Compound, Symmetry, Method, Result
PaBr3, P-1, r²SCAN+rVV10 shifted to the HSE06 gap, theoretical absorption onset relative to the band gap 0.11 eV; direct absorption onset at α = 10 μm⁻¹ 1.49 eV; direct contribution to the absorption coefficient at 589 nm 9.7 per μm; theoretical maximum power conversion efficiency of a 0.5 μm thick solar cell from direct absorption 26.8 %
La6PdTe5, C2/m, r²SCAN+rVV10, elastic stiffness constant C11 94.3 GPa; elastic stiffness constant C12 33.1 GPa; elastic stiffness constant C13 47.3 GPa; elastic stiffness constant C22 95.4 GPa; elastic stiffness constant C23 46.6 GPa; elastic stiffness constant C33 81.1 GPa